Calculated properties

With r2SCAN meta-GGA, we obtain for Ga2PSb in F-43m an E_form of -0.29 eV atom⁻¹.
Calculations on triclinic potassium iodate in P1 with SevenNet-0 (machine-learned potential) (remark: doubtful) yield an E_form of -1.04 eV atom⁻¹. In experiments on it, the formation enthalpy is -508.4 kJ/mol (298 K).
Calculations on a 2D sheet of WTeSe with MACE-MPA-0 (machine-learned potential) yield an E_form of -0.30 eV atom⁻¹.
With SevenNet-l3i5 (machine-learned potential), we obtain for NbReS4 in P-3m1 (remark: doubtful: it includes the strain energy of another functional's geometry) an E_form of -0.63 eV atom⁻¹.
With PET-OMat-S (machine-learned potential), we obtain for tetragonal CoNi₃Ge₂Si₂ in P4mm an E_form of -0.29 eV atom⁻¹.
With revTPSS, we obtain for orthorhombic Cd₂SbNbAs₄ in Pmm2 an E_form of 0.14 eV atom⁻¹.
With SevenNet-0 (machine-learned potential), we obtain for ScGaAl2N4 in P4/mmm an E_form of -1.06 eV atom⁻¹.
With GGA-PBE, we obtain for orthorhombic KScSn₂O₆ in Pmm2 an E_form of -1.98 eV atom⁻¹.
Calculations on Mg2LuB6 in Cmmm with revTPSS (remark: doubtful: it includes the strain energy of another functional's geometry) yield an E_form of -0.36 eV atom⁻¹.
With r2SCAN meta-GGA, we obtain for rhombohedral nickel trialuminide in R3̄m an E_form of -0.24 eV atom⁻¹. Experiment gives NiAl3 (orthorhombic, Pnma) a formation enthalpy of -0.39 eV/atom (298 K).
Calculations on monoclinic SbBN₂ in C2/m with r2SCAN meta-GGA (remark: doubtful: it includes the strain energy of another functional's geometry) yield an E_form of -0.03 eV atom⁻¹.
With PBE+D3(BJ), we obtain for trigonal ordered InSe₀.₆₂₅S₀.₃₇₅ in P3m1 an E_form of -0.51 eV atom⁻¹.